ordered ZnSe₀.₄Te₀.₆ (space group Cm, #8) | r2SCAN | ΔH_f -0.66 eV atom⁻¹
InTiO₃ (space group R3c, #161) | LDA | calculated energy band gap 0.00 eV
Mo₂CrTaP₄ (space group Pmm2, #25) | LAK (remark: doubtful: it includes the strain energy of another functional's geometry) | ΔH_f -0.54 eV atom⁻¹
Fe₂PCl, two-dimensional crystal, +1% uniaxial strain along a shortest lattice vector | PBE | average DOS within approximately ±0.2 eV of the Fermi level 0.569 states/eV per atom | electron spin polarization in an energy window around E_F -4.17 % | maximum atom-resolved spin moment 2.575 Bohr magnetons | E_strain 0.030 meV per atom | 2D uniaxial stress σ (positive in tension) -0.017 N/m
ordered NaTa₀.₅Nb₀.₅O₃ (space group Fm3̄m, #225) | WC | m_e* 0.40 m₀
aluminum phosphide (space group P6₃/mmc, #194), at 2 GPa, started as P63/mmc | r2SCAN+rVV10 | mean atomic volume 23.3 Å^3/atom
Rb2KAsF6 (space group Fm-3m), +0.75% shear strain between [001] and [110] | r2SCAN (remark: doubtful) | m_e* 1.34 m₀
Al₈Cu₃Rh (space group C2, #5), +1.2% biaxial strain in the (001) plane | optB88-vdW | calculated energy band gap 0.00 eV